Computed values

1. clean Si(001)-2×1, strained by −1.5% in its plane, neutral Al atom on Si's site, 2.29 nm² cell: r2SCAN+rVV10 mean bond distance from Al in the top atomic layer to neighbouring host atoms 2.40 Å, mean Al–host bond length at a layer-3 site between the dimer rows 2.42 Å, d̄(Al–host), fourth layer, inter-row site 2.43 Å, mean distance from aluminum in the sixth atomic layer to its bonded host neighbours 2.41 Å, mean Al–host bond length at a layer-9 site 2.41 Å
2. clean Ge(111) 2×2 surface with Ge adatoms, neutral Al atom on Ge's site, 1.66 nm² cell: r2SCAN+rVV10 mean length of the Al atom's bonds to the host (in an adatom's place) 2.58 Å, mean length of the Al atom's bonds to the host (in the top atomic layer (a site that bears an adatom)) 2.56 Å, average length of the Al–host bonds at a top-layer threefold site 2.44 Å, avg. Al-host bond length (Al in atomic layer 2) 2.48 Å, average Al–host bond length for Al in the third atomic layer 2.43 Å, mean distance from aluminum in the sixth atomic layer to its bonded host neighbours 2.45 Å